compound & symmetry & system & method & result \\
\hline
GeGa$_{2}$O$_{4}$ & Ama2 & (010) biaxial strain, ε = +2% & r²SCAN & energy relative to the unstrained cell 5.375 meV/atom; mean in-plane stress, positive in tension 2.924 GPa \\
ZrAuCu$_{4}$ & F-43m & (111) biaxial strain, ε = +1.6% & PET-MAD-S 1.6 (machine-learned potential) & energy relative to the unstrained cell 5.379 meV/atom; mean in-plane stress, positive in tension 3.800 GPa \\
CGe$_{2}$Si$_{5}$ & I-42m & [110], [001] shear strain component = +1.5% & GGA-PBEsol & energy relative to the unstrained cell 1.083 meV/atom; shear stress 1.315 GPa \\
rutile tin dioxide & P4$_{2}$/mnm & uniaxial [110] strain of -1.5% & rigid-ion Morse (force field) & energy relative to the unstrained cell 3.358 meV/atom; uniaxial stress, positive in tension -6.099 GPa \\
15R-zinc sulfide & - & uniaxial [1-100] strain of -1.5% & Stillinger-Weber (force field) & energy relative to the unstrained cell 0.932 meV/atom; uniaxial stress, positive in tension -1.042 GPa \\
GaAl$_{2}$P$_{2}$Sb & I-4m2 & uniaxial [001] strain of -2.4% & PET-MAD-S 1.6+D3(BJ) (machine-learned potential) & energy relative to the unstrained cell 3.016 meV/atom; uniaxial stress, positive in tension -1.681 GPa \\
YScAl2N4 & R3m & -1.6% biaxial strain in the (10-10) plane & GGA-PBEsol & energy relative to the unstrained cell 7.953 meV/atom; mean in-plane stress, positive in tension -7.575 GPa \\
BaSrAl$_{2}$Ga$_{2}$O$_{8}$ & P-3 & ε$_{biax}$ = +1% in the (0001) plane, all other strains zero & r²SCAN & energy relative to the unstrained cell 2.417 meV/atom; mean in-plane stress, positive in tension 2.690 GPa \\